According to r2SCAN, a (1 0 0)-oriented surface of IrSn4 (#125) (d_slab = 9.5 Å) has a surface energy of 0.9 J/m2. According to EV93, a (11-20)-oriented surface of PtNiAgAl3 (#156) (d_slab = 7.2 Å) (remark: doubtful) has a density of states within about 0.2 eV of the Fermi level of 0.466 states/eV per atom. At the PBEsol level, a substitutional P impurity at the Se site (PSe) in chalcopyrite copper aluminum selenide (on 1 of 16 sublattice sites) shows a calculated widest gap near the Fermi level of 1.032 eV and a calculated gap between filled and empty levels of 0.000 eV. When undoped CuAlSe2 (chalcopyrite, I-42d) is measured, the band gap is 2.71 eV. At the r²SCAN+SOC level, a neutral vanadium-on-Pd antisite in Ti3VPdSi3 (#6) (32-atom host supercell, chemical potentials taken from the elemental phases) shows a formation energy of 0.0 eV. At the PET-OMat-S (machine-learned potential) level, a neutral In-site vacancy (VIn) (site 5 of 5) in In5GaP5As (#25) (24-atom host supercell, chemical potentials taken from the elemental phases) shows a formation energy of 3.0 eV. At the r²SCAN+rVV10 level, a neutral Mg-on-Fe antisite in Mg2FeGa3 (P63/mmc) (36-atom cell, from the pure elements) shows a formation energy of 0.4 eV. According to r2SCAN, a slab cut parallel to the (110) plane of Zr2PdAl (~11 Å thick, outermost Al replaced by Ga) has a work function of 3.9 eV. According to vdW-DF, the (100) surface of Ge4Si (C2/m) (5.7 Å film, hydrogen-capped) has an ionization energy of 5.1 eV. According to HSE06, the (010) surface of Na3LiWO5 (P-1) (11.4 Å film) has a calculated band gap of 4.3 eV. According to SevenNet-0 (machine-learned potential), Ni4Cu3Al (I4/mmm) has a lowest optical phonon at the zone centre (negative if imaginary) of 133.7 cm⁻¹. According to HSEsol, Ti3InN (Pm-3m) has a calculated gap between filled and empty levels of 0.000 eV. At the HSE06 level, a substitutional Bi impurity at the Ge site (BiGe) in wurtzstannite copper cadmium germanium sulfide (on 1 of 4 sublattice sites) shows a calculated widest gap near the Fermi level of 1.380 eV and a calculated gap between filled and empty levels of 0.000 eV. In the lab, undoped Cu2CdGeS4 (orthorhombic, Pmn21) shows a band gap of 2.05 eV.